First-principles data

formula  space group  method  result
Nb5W3  P4/mmm, no. 123  DFT-r2SCAN  interband contribution to ε_2 at 0.5 eV 81; interband contribution to ε_2 at 0.75 eV 48; interband contribution to ε_2 at 1 eV 23; interband contribution to ε_2 at 1.25 eV 24; interband contribution to ε_2 at 1.5 eV 23; interband contribution to ε_2 at 2 eV 24
RhPd3As2  Ibam  DFT-r2SCAN  interband contribution to ε_2 at 3 eV 14; interband contribution to ε_2 at 5 eV 6.3